Li2AgGeF8 (Cmmm) by r2SCAN shifted to the HSE06 gap → V-number 6.6
Pd(111) in contact with Mo2N(101) (anti-anatase structure) by r2SCAN+rVV10 (remark: this method failed its lab check) → equilibrium contact angle 36 degrees
Sc5PtIn4 (P4/mmm) by r2SCAN → electric field gradient (EFG) Vzz at platinum nuclei 6.58 ×10²¹ V/m², platinum electric field gradient (EFG) asymmetry parameter 0.00
Bi2Te3/SnS vdW heterojunction by r2SCAN+rVV10 with HSE06 band edges (remark: unreliable, as it has next to no gap; this method failed a lab check: barrier for holes) → valence-band edge of SnS above that of Bi2Te3 0.350 eV
low-pressure Mg3BN3 by r2SCAN+SOC → intrinsic Seebeck coefficient at 900 K -796 uV/K
F-43m BeS(110) on I4/mmm Bi2O2Se(103) by r2SCAN+rVV10 with HSE06 band edges → conduction-band edge of BeS above that of Bi2O2Se 2.81 eV
SrCa2Ir (Cmcm), 193Ir Mössbauer parameters by r2SCAN → ΔEQ(Ir) 1.25 mm/s, electric field gradient (EFG) Vzz at iridium nuclei 7.53 ×10²¹ V/m², iridium electric field gradient (EFG) asymmetry parameter 0.69
BaCuO2 (Cmcm) by r2SCAN shifted to the HSE06 gap → V-number 8.4